DFT results

* ordered Sn0.6Si0.4 [Imma]: GFN1-xTB (tight binding) volume 28.4 Å³/atom
* HfTiMo2N2 [Pm]: HSEsol calculated band gap 0.00 eV
* InZnCsCl6 [P312]: SevenNet-0 (machine-learned potential) shear modulus (Hill average) 6.14 GPa, Young's modulus (Hill average) 16.45 GPa, elastic constant C11 33.00 GPa, elastic constant C12 16.42 GPa, elastic constant C13 11.68 GPa, elastic constant C33 18.52 GPa
* AlIn5As4Sb2 [Pmm2], shear strain of +5.4% between the [010] and [100] directions: r2SCAN energy relative to the unstrained cell 5.129 meV/atom, shear stress 1.028 GPa
* AlTi2BaO6 [Cm], [001] axis strained uniaxially by -1%: HSE06 largest spin moment on one atom 0.878 μB
* Sn3Pt2 [P21/m]: MACE-MPA-0 (machine-learned potential) energy relative to the P63/mmc structure 47.25 meV/atom
* AlY3Mg2 [P-3m1]: SevenNet-l3i5 (machine-learned potential) bulk modulus 49 GPa
* CoBaSeSO8 [Cm], parallel spins: r2SCAN net moment 0.25 μB/atom